Relaxed structures from a DFT study of interstitial Li at the P core of the perfect 60° dislocation in GaP (F-43m)

They can include metastable forms and reference structures, such as a clean host or a free molecule. Learned potentials proposed many of the starting structures, and made any amorphous part.

The defect in the dipole's cell (Ga288LiP288, net moment 1 μB), relaxed in r2SCAN:
577
Lattice="18.2202 -18.9769 -0.8794 21.7806 18.9769 0.4988 0 0 15.4207" pbc="T T T"
P 23.842 -0.409 -0.216
P 22.118 -3.561 0.005
Ga 17.619 -2.763 -0.011
Ga 24.337 -2.749 0.01
P 10.685 -0.789 -0.019
P 20.064 -6.719 0.145
Ga 22.283 -5.928 0.127
P 15.463 -3.597 0.069
P 19.855 -16.204 0.188
Ga 15.499 -15.423 0.24
Ga 22.139 -15.405 0.19
P 22.297 -13.033 0.218
Ga 24.568 -12.27 0.237
Ga 17.861 -12.25 0.243
P 17.903 -9.886 0.243
P 24.621 -9.875 0.216
Ga 20.118 -9.086 0.203
P 26.879 -6.642 0.193
Ga 15.63 -5.952 0.201
P 29.172 -3.286 0.17
Ga 11.176 -3.088 0.198
P 15.649 -13.063 0.299
Ga 26.875 -9.063 0.256
P 13.467 -6.801 0.35
Ga 29.135 -5.743 0.255
Ga 13.522 -9.135 0.356
P 11.324 -9.905 0.476
Ga 31.637 -2.626 0.456
Ga 9.091 -6.16 0.574
P 38.908 -0.419 0.624
Ga 34.578 0.413 0.641
P 6.871 -6.796 0.687
P 9.076 -3.867 0.684
P 32.28 -0.315 0.665
Ga 4.981 -2.744 0.841
P 35.061 2.752 0.798
Ga 33.111 6.755 0.92
P 5.532 -0.422 1.039
Ga 1.181 0.427 1.004
Ga 30.893 3.798 0.967
P 30.888 6.098 1.026
Ga 7.872 0.316 1.062
P 8.489 2.641 1.113
Ga 28.659 9.866 1.123
P 28.731 3.021 1.165
Ga 10.905 3.336 1.246
P 10.88 5.784 1.224
Ga 26.49 6.812 1.219
P 13.132 9.092 1.237
P 26.451 9.135 1.225
P 24.332 5.946 1.317
Ga 13.128 6.67 1.29
P 19.874 9.08 1.334
Ga 15.39 9.882 1.305
Ga 22.09 9.885 1.31
P 22.146 12.248 1.335
P 15.453 12.271 1.306
Ga 17.725 13.037 1.348
Ga 24.36 13.071 1.298
P 15.619 2.735 1.425
Ga 17.842 3.548 1.45
Ga 24.469 3.593 1.378
P 17.693 5.917 1.367
Ga 19.914 6.714 1.364
P 17.925 15.404 1.403
P 24.536 15.428 1.375
Ga 20.209 16.216 1.414
P 13.817 -0.478 1.55
P 22.313 2.754 1.464
Ga 16.01 0.381 1.611
P 20.52 -0.419 1.687
P 27.157 -0.338 1.704
Ga 22.692 0.406 1.673
P 18.754 -3.569 1.936
Ga 20.945 -2.766 1.904
Ga 29.089 0.847 1.884
P 25.573 -3.506 1.98
Ga 14.34 -2.808 1.976
Ga 27.831 -2.64 2.024
Ga 18.784 -15.403 2.123
Ga 21.189 -12.241 2.146
P 21.241 -9.87 2.133
Ga 23.481 -9.083 2.133
P 16.741 -6.739 2.127
P 23.446 -6.703 2.07
Ga 18.933 -5.931 2.064
Ga 25.683 -5.887 2.096
Li 11.413 -1.356 2.082
P 16.543 -16.231 2.155
P 18.951 -13.039 2.163
Ga 14.591 -12.252 2.24
P 27.996 -9.907 2.204
Ga 16.805 -9.096 2.175
P 30.267 -6.608 2.213
P 12.231 -3.719 2.239
P 14.612 -9.909 2.267
Ga 12.352 -6.061 2.29
Ga 32.559 -5.88 2.348
Ga 10.22 -9.175 2.427
P 32.723 -3.498 2.391
P 10.185 -6.864 2.482
Ga 35.07 -2.751 2.455
Ga 5.845 -5.968 2.641
P 35.597 -0.42 2.559
Ga 37.874 0.401 2.559
Ga 31.358 0.667 2.632
P 5.947 -3.624 2.737
Ga 8.16 -2.967 2.672
Ga 34.087 3.628 2.746
P 34.169 5.961 2.827
P 2.215 -0.393 2.927
P 31.888 2.947 2.862
P 8.787 -0.692 3.019
Ga 4.499 0.422 2.959
P 5.011 2.76 2.995
Ga 7.357 3.487 3.036
Ga 29.794 6.827 2.978
P 29.767 9.139 3.029
Ga 27.653 3.772 3.109
P 7.463 5.882 3.053
P 27.594 6.085 3.133
Ga 9.746 6.641 3.128
Ga 12.008 9.937 3.145
P 12.181 2.667 3.236
P 14.308 5.908 3.243
Ga 23.231 6.737 3.248
P 16.522 9.087 3.243
P 23.184 9.094 3.231
Ga 25.376 9.919 3.168
P 25.413 12.262 3.21
P 25.574 2.801 3.312
Ga 14.431 3.529 3.319
P 21.037 5.925 3.297
Ga 16.551 6.709 3.282
Ga 18.763 9.873 3.261
P 18.827 12.242 3.274
Ga 21.067 13.045 3.272
P 21.265 15.408 3.332
Ga 23.509 16.245 3.315
P 19.002 2.754 3.401
Ga 21.193 3.563 3.377
Ga 12.709 0.361 3.483
P 17.185 -0.421 3.579
P 23.842 -0.408 3.638
Ga 19.367 0.4 3.575
Ga 25.987 0.47 3.586
Ga 17.616 -2.764 3.84
P 15.461 -3.602 3.919
P 22.119 -3.56 3.859
Ga 24.337 -2.749 3.864
P 19.855 -16.204 4.043
Ga 22.139 -15.404 4.046
P 20.064 -6.719 3.999
P 26.879 -6.641 4.048
Ga 22.283 -5.928 3.982
P 29.172 -3.285 4.025
Ga 15.499 -15.423 4.095
P 22.297 -13.033 4.073
Ga 24.568 -12.268 4.094
Ga 17.861 -12.25 4.097
P 17.903 -9.886 4.097
P 24.621 -9.873 4.071
Ga 20.119 -9.086 4.058
Ga 26.875 -9.061 4.112
Ga 15.632 -5.956 4.053
Ga 29.135 -5.742 4.11
P 15.649 -13.063 4.153
Ga 13.52 -9.129 4.205
P 13.465 -6.794 4.201
P 10.694 -0.649 4.205
P 11.324 -9.903 4.332
Ga 11.181 -2.969 4.28
Ga 31.637 -2.626 4.311
Ga 9.1 -6.144 4.443
P 6.879 -6.786 4.547
P 38.908 -0.419 4.479
P 32.28 -0.314 4.52
Ga 34.578 0.413 4.495
P 9.087 -3.85 4.566
Ga 4.988 -2.746 4.692
P 35.061 2.753 4.653
Ga 30.893 3.798 4.823
Ga 33.112 6.757 4.776
P 5.523 -0.422 4.888
Ga 7.85 0.317 4.914
Ga 1.18 0.427 4.859
P 30.888 6.099 4.881
P 8.487 2.643 4.97
P 28.731 3.022 5.021
Ga 28.663 9.874 4.98
Ga 10.904 3.354 5.122
P 10.877 5.796 5.082
Ga 13.128 6.674 5.149
Ga 26.492 6.816 5.074
P 13.132 9.095 5.094
P 26.455 9.14 5.081
Ga 24.471 3.595 5.234
P 17.698 5.923 5.223
P 24.334 5.948 5.173
Ga 19.917 6.718 5.219
P 19.876 9.083 5.189
Ga 15.391 9.883 5.162
Ga 22.092 9.888 5.166
P 15.453 12.272 5.162
P 22.148 12.25 5.19
Ga 17.725 13.038 5.204
Ga 24.362 13.072 5.153
P 24.54 15.429 5.225
P 15.631 2.744 5.284
P 22.315 2.755 5.319
Ga 17.849 3.556 5.307
P 17.925 15.404 5.258
Ga 20.208 16.216 5.268
P 13.893 -0.489 5.426
P 20.521 -0.418 5.541
Ga 16.045 0.393 5.476
Ga 22.693 0.407 5.526
P 27.157 -0.337 5.558
Ga 29.089 0.848 5.74
P 18.754 -3.569 5.788
P 25.573 -3.505 5.834
Ga 14.362 -2.815 5.838
Ga 20.945 -2.765 5.757
P 23.446 -6.702 5.925
Ga 18.933 -5.931 5.917
Ga 27.832 -2.64 5.879
P 16.543 -16.233 6.008
Ga 18.784 -15.404 5.978
P 18.951 -13.039 6.017
Ga 21.189 -12.241 6.001
P 21.241 -9.87 5.988
Ga 16.805 -9.096 6.029
Ga 23.481 -9.083 5.988
P 16.741 -6.74 5.981
Ga 25.683 -5.886 5.952
Ga 14.59 -12.249 6.093
P 14.61 -9.905 6.118
P 27.995 -9.904 6.06
P 30.266 -6.607 6.069
Ga 12.373 -6.054 6.154
Ga 32.558 -5.88 6.203
P 12.279 -3.73 6.151
P 32.722 -3.498 6.247
Ga 10.223 -9.169 6.283
P 10.2 -6.86 6.341
Ga 35.069 -2.751 6.31
P 35.597 -0.42 6.414
Ga 37.874 0.4 6.413
Ga 5.839 -5.969 6.5
Ga 8.135 -2.966 6.537
Ga 31.359 0.667 6.487
P 5.928 -3.629 6.598
Ga 34.088 3.629 6.601
P 31.889 2.947 6.717
P 34.169 5.961 6.682
P 2.215 -0.393 6.781
Ga 4.5 0.42 6.817
Ga 29.795 6.829 6.833
P 8.762 -0.701 6.854
P 5.01 2.759 6.851
Ga 7.357 3.487 6.893
P 7.463 5.883 6.909
P 29.77 9.141 6.885
Ga 27.653 3.773 6.964
P 27.595 6.086 6.988
Ga 9.744 6.645 6.988
Ga 12.008 9.938 7.001
Ga 25.375 9.918 7.024
P 12.173 2.626 7.075
P 14.304 5.897 7.097
Ga 16.546 6.704 7.137
Ga 23.232 6.737 7.103
P 16.52 9.084 7.098
P 23.184 9.094 7.087
Ga 18.762 9.872 7.116
P 18.827 12.241 7.129
P 25.409 12.259 7.065
Ga 21.067 13.045 7.126
Ga 12.62 0.262 7.229
P 25.574 2.802 7.168
Ga 14.413 3.51 7.171
Ga 21.195 3.565 7.233
P 21.038 5.926 7.152
P 21.267 15.408 7.186
Ga 23.512 16.245 7.168
P 19.005 2.755 7.258
P 17.203 -0.42 7.441
Ga 19.378 0.402 7.436
Ga 25.987 0.471 7.44
P 23.843 -0.407 7.493
P 22.119 -3.56 7.713
Ga 17.627 -2.764 7.699
Ga 24.337 -2.748 7.719
Ga 22.283 -5.927 7.837
P 15.477 -3.604 7.782
P 19.854 -16.205 7.898
Ga 15.5 -15.425 7.948
Ga 22.138 -15.405 7.901
P 22.296 -13.033 7.929
P 24.62 -9.873 7.927
Ga 20.119 -9.086 7.912
P 20.065 -6.719 7.853
P 26.879 -6.64 7.904
Ga 15.636 -5.957 7.91
P 29.172 -3.285 7.881
P 15.65 -13.066 8.004
Ga 17.862 -12.251 7.952
Ga 24.567 -12.269 7.95
P 17.904 -9.888 7.951
Ga 26.874 -9.06 7.969
Ga 29.134 -5.742 7.966
P 10.658 -0.666 7.986
Ga 13.524 -9.135 8.062
P 13.474 -6.805 8.061
Ga 11.182 -2.933 8.083
P 11.326 -9.904 8.188
Ga 31.637 -2.626 8.166
Ga 9.101 -6.138 8.294
P 38.907 -0.419 8.334
P 6.88 -6.786 8.401
P 9.096 -3.848 8.414
P 32.28 -0.315 8.375
Ga 34.579 0.413 8.351
P 35.062 2.752 8.508
Ga 4.977 -2.746 8.55
Ga 33.112 6.757 8.631
P 5.52 -0.426 8.744
Ga 1.179 0.426 8.713
Ga 30.893 3.798 8.678
P 30.888 6.099 8.736
Ga 7.858 0.308 8.751
P 8.486 2.637 8.822
Ga 28.664 9.875 8.835
P 28.731 3.021 8.876
P 10.878 5.786 8.932
Ga 26.492 6.816 8.929
P 13.132 9.092 8.948
P 26.455 9.14 8.937
Ga 10.905 3.334 8.958
P 24.335 5.949 9.028
Ga 13.125 6.67 9.001
P 19.874 9.081 9.044
Ga 15.39 9.882 9.016
Ga 22.09 9.886 9.021
P 22.146 12.248 9.045
P 15.453 12.271 9.017
Ga 24.359 13.071 9.008
P 15.624 2.735 9.134
Ga 24.471 3.595 9.089
P 17.695 5.919 9.077
Ga 19.914 6.716 9.074
Ga 17.724 13.037 9.058
P 17.924 15.404 9.112
P 24.532 15.427 9.082
Ga 20.208 16.216 9.122
P 13.869 -0.505 9.233
P 22.316 2.756 9.175
Ga 17.842 3.55 9.16
Ga 16.019 0.38 9.318
P 20.528 -0.418 9.399
P 27.156 -0.337 9.414
Ga 22.698 0.408 9.384
P 18.764 -3.571 9.645
Ga 20.951 -2.765 9.614
Ga 29.088 0.847 9.595
P 25.572 -3.505 9.691
Ga 14.349 -2.809 9.687
Ga 27.831 -2.64 9.735
Ga 18.784 -15.404 9.834
P 21.24 -9.869 9.844
Ga 23.48 -9.083 9.844
P 16.748 -6.744 9.836
P 23.445 -6.702 9.781
Ga 18.937 -5.932 9.773
Ga 25.682 -5.886 9.808
P 16.542 -16.231 9.865
P 18.95 -13.039 9.874
Ga 14.594 -12.26 9.946
Ga 21.189 -12.24 9.857
P 27.995 -9.908 9.914
Ga 16.807 -9.099 9.884
P 30.266 -6.609 9.924
P 14.618 -9.921 9.968
Ga 12.37 -6.048 9.999
P 12.262 -3.726 9.974
Ga 10.223 -9.169 10.138
Ga 32.558 -5.881 10.059
P 32.723 -3.498 10.102
P 10.199 -6.861 10.193
Ga 35.07 -2.752 10.165
P 35.598 -0.42 10.27
Ga 37.875 0.401 10.27
Ga 31.358 0.666 10.342
Ga 5.839 -5.971 10.352
P 5.929 -3.631 10.45
Ga 8.137 -2.971 10.377
Ga 34.087 3.626 10.456
P 34.17 5.958 10.536
P 2.211 -0.394 10.636
P 31.888 2.946 10.572
P 8.762 -0.704 10.694
Ga 4.495 0.418 10.667
P 5.009 2.756 10.706
Ga 7.357 3.482 10.742
Ga 29.795 6.828 10.688
P 29.77 9.14 10.74
Ga 27.653 3.772 10.819
P 7.463 5.878 10.764
P 27.595 6.085 10.843
Ga 9.745 6.639 10.837
P 12.17 2.618 10.92
P 23.183 9.092 10.941
Ga 12.007 9.936 10.855
Ga 25.374 9.917 10.878
P 25.408 12.258 10.92
Ga 12.613 0.25 11.04
P 25.574 2.801 11.023
Ga 14.408 3.505 11.02
P 14.302 5.893 10.95
P 21.037 5.924 11.007
Ga 16.543 6.702 10.991
Ga 23.23 6.736 10.958
P 16.519 9.082 10.952
Ga 18.76 9.87 10.971
P 18.824 12.24 10.984
Ga 21.064 13.044 10.981
P 21.261 15.407 11.041
Ga 23.504 16.244 11.023
P 19.002 2.753 11.111
Ga 21.192 3.563 11.087
P 17.199 -0.423 11.284
Ga 19.373 0.4 11.287
Ga 25.986 0.471 11.297
P 23.842 -0.407 11.352
Ga 17.627 -2.765 11.548
P 15.479 -3.608 11.625
P 22.119 -3.56 11.572
Ga 24.337 -2.748 11.576
P 20.064 -6.718 11.711
Ga 22.283 -5.927 11.694
P 29.172 -3.286 11.735
P 19.855 -16.205 11.754
Ga 15.499 -15.424 11.806
Ga 22.139 -15.406 11.755
P 22.297 -13.034 11.784
Ga 24.568 -12.271 11.804
Ga 17.861 -12.249 11.808
P 17.903 -9.886 11.81
P 24.62 -9.875 11.782
Ga 20.118 -9.085 11.769
Ga 26.874 -9.063 11.823
P 26.879 -6.642 11.759
Ga 15.638 -5.959 11.762
Ga 29.134 -5.743 11.821
P 10.656 -0.667 11.824
P 15.649 -13.063 11.865
Ga 13.529 -9.154 11.907
P 13.484 -6.83 11.891
Ga 11.18 -2.937 11.905
P 11.326 -9.909 12.04
Ga 31.637 -2.626 12.021
Ga 9.1 -6.139 12.145
P 38.909 -0.419 12.191
P 32.279 -0.315 12.23
Ga 34.579 0.413 12.206
P 6.879 -6.788 12.255
P 9.093 -3.847 12.263
Ga 4.971 -2.748 12.397
P 35.061 2.752 12.364
Ga 30.893 3.796 12.532
Ga 33.111 6.752 12.485
P 5.516 -0.429 12.596
Ga 7.853 0.3 12.585
Ga 1.182 0.426 12.571
P 30.887 6.096 12.591
P 8.484 2.629 12.675
P 28.731 3.02 12.731
Ga 28.662 9.873 12.689
Ga 10.899 3.33 12.799
P 10.877 5.782 12.785
Ga 26.491 6.814 12.784
P 13.131 9.09 12.803
P 26.453 9.138 12.791
Ga 24.469 3.593 12.944
P 17.693 5.918 12.932
P 24.333 5.947 12.883
Ga 13.125 6.667 12.854
Ga 19.913 6.714 12.929
P 19.873 9.08 12.899
Ga 15.389 9.881 12.871
Ga 22.089 9.885 12.875
P 22.143 12.247 12.9
P 15.453 12.27 12.872
Ga 17.724 13.036 12.914
Ga 24.356 13.069 12.861
P 24.527 15.426 12.935
P 15.622 2.733 12.986
P 22.313 2.754 13.03
Ga 17.84 3.549 13.014
P 17.925 15.403 12.969
Ga 20.208 16.216 12.98
P 13.877 -0.507 13.07
Ga 16.024 0.378 13.161
Ga 22.69 0.407 13.24
P 20.517 -0.418 13.256
P 27.157 -0.338 13.27
P 18.754 -3.569 13.503
P 25.573 -3.506 13.546
Ga 14.368 -2.806 13.532
Ga 20.945 -2.765 13.471
Ga 29.089 0.847 13.451
P 23.445 -6.703 13.636
Ga 18.933 -5.93 13.631
Ga 27.831 -2.641 13.59
P 16.543 -16.232 13.721
Ga 18.784 -15.403 13.689
P 18.95 -13.039 13.729
Ga 21.189 -12.241 13.711
P 21.24 -9.87 13.699
Ga 16.804 -9.095 13.742
Ga 23.481 -9.083 13.699
P 16.741 -6.739 13.696
Ga 25.683 -5.887 13.662
P 12.306 -3.797 13.745
Ga 14.591 -12.252 13.807
P 14.611 -9.909 13.833
P 27.996 -9.91 13.769
P 30.266 -6.609 13.778
Ga 12.384 -6.107 13.829
Ga 32.558 -5.881 13.913
Ga 10.22 -9.178 13.989
P 10.198 -6.87 14.042
P 32.723 -3.498 13.957
Ga 35.069 -2.752 14.021
P 35.597 -0.42 14.125
Ga 37.874 0.401 14.125
Ga 5.83 -5.981 14.204
Ga 8.107 -2.998 14.22
Ga 31.359 0.667 14.197
P 5.903 -3.641 14.303
Ga 34.087 3.628 14.312
P 31.888 2.947 14.427
P 34.169 5.96 14.392
P 2.219 -0.394 14.494
Ga 4.506 0.419 14.525
Ga 29.793 6.824 14.543
P 8.69 -0.72 14.559
P 5.011 2.757 14.561
Ga 7.358 3.481 14.594
P 7.464 5.877 14.618
P 29.767 9.135 14.594
Ga 27.652 3.77 14.674
P 27.593 6.083 14.698
Ga 9.746 6.636 14.691
Ga 12.008 9.935 14.71
Ga 25.37 9.912 14.732
P 12.165 2.633 14.776
P 14.302 5.893 14.805
Ga 16.545 6.702 14.846
Ga 23.228 6.734 14.813
P 16.519 9.082 14.808
P 23.18 9.089 14.796
Ga 18.761 9.87 14.826
P 18.826 12.24 14.84
P 25.401 12.253 14.774
Ga 21.066 13.044 14.837
Ga 12.644 0.293 14.867
P 25.573 2.8 14.878
Ga 14.414 3.507 14.874
Ga 21.191 3.561 14.942
P 21.035 5.922 14.862
P 21.266 15.407 14.898
Ga 23.511 16.244 14.881
P 18.999 2.752 14.966
P 17.178 -0.423 15.146
Ga 19.361 0.398 15.147
Ga 25.986 0.47 15.151
